DFT results

When C on N's site in Ga3AlN4 (space group P-43m) is calculated with r2SCAN with HSE06 band edges (remark: further charges may be stable), the zero-phonon energy for electron capture at a centre of charge 0 is 2.36 eV, the dFC (electron capture, initial charge state 0) is 0.51 eV, the ⟨ħω⟩ (e⁻ capture, initial q = 0) is 71 meV, the Huang–Rhys factor (lower bound) for electron capture in the 0 charge state is 7.2, the configuration-coordinate crossing-point barrier for electron capture by the 0 charge state is 1.66 eV and the Eem (radiative e⁻ capture, initial charge 0) is 1.84 eV.

When potassium on the barium site (K_Ba) in post-aragonite barium carbonate is calculated with r2SCAN with HSE06 band edges (remark: further charges may be stable), the zero-phonon energy for electron capture at a centre of charge 0 is 5.21 eV, the dFC (electron capture, initial charge state 0) is 1.22 eV, the ⟨ħω⟩ (e⁻ capture, initial q = 0) is 82 meV, the configuration-coordinate crossing-point barrier for electron capture by the 0 charge state is 3.25 eV, the Eem (radiative e⁻ capture, initial charge 0) is 3.99 eV and the FWHM at room temperature of the luminescence from electron capture by a centre of charge 0 is 0.78 eV.

When Si vacancy in LiAlSi2O6 (space group C2/c) is calculated with r2SCAN with HSE06 band edges (remark: further charges may be stable), the zero-phonon energy for electron capture at a centre of charge -3 is 3.55 eV, the dFC (electron capture, initial charge state -3) is 1.50 eV, the ⟨ħω⟩ (e⁻ capture, initial q = -3) is 85 meV, the Huang–Rhys factor (lower bound) for electron capture in the -3 charge state is 17.7, the configuration-coordinate crossing-point barrier for electron capture by the -3 charge state is 0.70 eV and the Eem (radiative e⁻ capture, initial charge -3) is 2.05 eV.

We ran r2SCAN with HSE06 band edges on La on Ca's site in Ca2BiVO6 (space group Cmc21) and found that its no-phonon line energy for hole trapping by the defect in charge state 0 is 3.11 eV, its reorganisation energy λ for hole capture by a centre of charge 0 is 1.06 eV, its mean phonon energy Eph for capture of a hole by the 0 charge state is 76 meV, its Huang–Rhys factor (lower bound) for hole capture in the 0 charge state is 13.9, its classical barrier ΔEb for non-radiative hole capture in the 0 charge state is 0.99 eV and its peak photon energy emitted if hole capture by the 0 charge state is radiative is 2.05 eV.